| crystal | symmetry | functional | remark | ΔE$_{f}$ [eV atom⁻¹] |
|---|---|---|---|---|
| Hf$_{3}$SSe$_{3}$Te$_{2}$ | No. 156 | DFT-r2SCAN | doubtful: it includes the strain energy of another functional's geometry | -1.39 |
| W3MoAl2C2 | P3m1 | TM | doubtful: it includes the strain energy of another functional's geometry | -0.06 |
| InBPSb | R3m | MS2 | doubtful: it includes the strain energy of another functional's geometry | 0.23 |
| Al5P4As | I-4m2 | PET-OMAD-S (machine-learned potential) | - | -0.54 |
| VNbHf$_{2}$N$_{2}$ | No. 6 | DFT-HSE06 | doubtful: it includes the strain energy of another functional's geometry | -1.10 |
| AlInBeTe$_{4}$ | No. 82 | DFT-PBEsol | - | -0.33 |
| CuPt-ordered GaAlAs2 | R3m | DFT-HSE06 | doubtful: it includes the strain energy of another functional's geometry | -0.55 |
| Al$_{4}$In$_{2}$P$_{3}$As$_{3}$ | No. 156 | DFT-r2SCAN | - | -0.56 |